Simulation summary

formula	space group	system	functional	remark	computed band gap [eV]
strontium orthogermanate (Sr₂GeO₄)	Ama2, #40	-3% (010) biaxial strain, out-of-plane dimension fixed	PBEsol	-	3.3
Al₆AsP₅	P3m1, #156	under 1.5 GPa pressure	PBEsol	-	1.1
As₄AuIn₃	I4̄2m, #121	-	r2SCAN+SOC	-	0.0
Ba₂FeLaO₆	Fm3̄m, #225	-	HSE06	not the ground state; doubtful: two programs disagree under PBEsol	2.2